GaAlSb2 (Cm) (+3.6% uniaxial strain along [100], other dimensions held) was studied in GGA-PBE, where its computed smallest direct gap equals 0.446 eV.